At the r2SCAN+rVV10 level, wurtzite AlN with Ca on 8.33% of the cation sites and Hf on 8.33% of the cation sites ((0001) film at +1% biaxial strain, one quasi-random Al40Ca4Hf4N48 cell, single domain) (remark: not checked against measurements) shows an elastic stiffness coefficient c11 (Voigt notation) of 319 GPa, an elastic stiffness coefficient c12 (Voigt notation) of 129 GPa, an elastic stiffness coefficient c13 (Voigt notation) of 116 GPa, an elastic stiffness coefficient c33 (Voigt notation) of 266 GPa and an elastic stiffness coefficient c44 (Voigt notation) of 106 GPa.